Formula & Symmetry & Functional & Result & measured \\
\hline
Ga$_{3}$Ge$_{2}$O$_{10}$Pr$_{3}$S$_{3}$ & P$\bar{6}$2c & vdW-DF2 & lattice constant a 10.389 Å; c lattice constant 7.583 Å & - \\
rock-salt YN & Fm-3m & MS2 & lattice constant a 4.885 Å & a = 4.877 Å (NaCl type, 296 K) \\